With r2SCAN+rVV10, we obtain for amorphous Te-Se-Ge (35 at.% Se and 15 at.% Ge, balance Te) (remark: a learned potential made the glass; this method failed its lab check; its conductivities tend to be low) a 600 K thermal conductivity by the Allen-Feldman (AF) method of 0.121 W/m-K.